According to DFT-r2SCAN, C-for-O substitution with extra H near the interface of a-SiO₂ capping a-InGaZnO₄ (model 2) (in the amorphous SiO₂, 1.7 Å away from interface 1) (remark: one site in one model; a metastable level in HSE06; the passivant doesn't stay bonded at the defect; includes a wider rearrangement of the stack; an unsure charge correction; the same calculation in HSE06 missed its lab check) has a (+4/+3) charge transition level above the a-InGaZnO₄ VBM of 1.03 eV.